Computed values

BiSc3Se2Te3S, neutral vacant scandium site (VSc) (next to 3 Se and 3 Te) in a sheet, 20 atoms per supercell
functional: DFT-PBE
remark: doubtful: the cell, or its vacuum, may be too small for this result
net spin magnetic moment per cell: 0.088 Bohr magnetons
largest single-site spin moment (m_max): 0.013 Bohr magnetons

ordered K0.8Na0.2Cl (space group C2/m, monoclinic), neutral vacant potassium site (VK) (site 2 of 2), 30 atoms per supercell
functional: PBE+D3(BJ)
net spin magnetic moment per cell: 0.990 Bohr magnetons
largest single-site spin moment (m_max): 0.100 Bohr magnetons

GaAl3As3Bi (space group R3m), (11-20) surface, 10.3 Å film
functional: DFT-HSE06
computed minimum vertical band gap: 1.361 eV

Fe3Co2Ni (space group P4/mmm, tetragonal), copper at the iron position (CuFe) (8-fold site), 16.7% Cu-doped, under -3% (001) epitaxial strain
functional: revPBE
average DOS within approximately ±0.4 eV of the Fermi level: 0.914 states/eV per atom
spin polarisation near the Fermi level: -61.83 %
net spin magnetic moment per cell: 21.72 Bohr magnetons
largest single-site spin moment (m_max): 2.805 Bohr magnetons

L12 HfRh3, neutral vacant rhodium site (VRh), 32-atom simulation cell, Hf-rich chemical potentials
functional: DFT-PBEsol
defect formation energy: 1.72 eV

spinel MgRh2O4, antimony at the magnesium position (SbMg), site fraction 1/4
functional: MACE-MPA-0 (machine-learned potential)
energy of substitution: 4.38 eV

ordered In0.4Ga0.4Al0.2P (space group Cm, monoclinic), selenium at the phosphorus position (SeP) (next to 1 Al and 3 Ga), site fraction 1/15
functional: DFT-r2SCAN
computed widest band gap in the vicinity of the Fermi level: 1.741 eV
computed energy separation between the highest filled and lowest empty states: 0.000 eV

LaNiSi (space group I41md), neutral La interstitial, 30-atom cell
functional: DFT-PBE
average DOS within approximately ±0.4 eV of the Fermi level: 0.748 states/eV per atom

MnCo (space group Pm-3m), (110) surface, 7.9 Å film
functional: optB86b-vdW
E_vac − EF: 4.93 eV

TiTaSi4 (space group Amm2, orthorhombic), neutral vacant silicon site (VSi) (site 4 of 4), 30 atoms per supercell
functional: DFT-PBEsol
average outward displacement of the defect's nearest neighbors: -0.039 angstrom
greatest distance moved by any host atom: 0.161 angstrom

PdNiSi4 (space group R-3m, rhombohedral), (11-20) surface plane, 3.9 Å slab
functional: DFT-PBEsol
average nearest-neighbor distance ⟨dNN⟩: 2.352 angstrom
separation of the film's two opposite outermost atomic planes: 2.251 angstrom
closest atom–atom distance: 2.284 angstrom

Al3As2Sb (space group Imm2, orthorhombic)
functional: PET-OMAD-S (machine-learned potential)
compression modulus: 61 GPa

Ca4Sb2Se (space group P-6m2, hexagonal), (11-20) surface plane, 5.0 Å slab
functional: DFT-PBEsol
ionization potential (IP): 3.12 eV

MgZn2Se3 (space group P3m1), (11-20) surface, 8.1 Å film
functional: DFT-HSE06
computed band gap Eg: 3.20 eV

Pb3CSe (space group P3m1, trigonal), ultrathin sheet, thickness of 2 layers
functional: rVV10
average DOS within approximately ±0.2 eV of the Fermi level: 0.418 states/eV per atom

GaBP2 (space group R3m, rhombohedral)
functional: HSE06@PBE
computed band gap Eg: 1.18 eV